Calculated properties

## CrAl₃O₆ (No. 146)
r²SCAN+U results
atomic volume: 8.8 A^3/atom

## Ta₂Ba₂O₇ (No. 63)
r²SCAN+rVV10 results
computed Eg^dir: 3.39 eV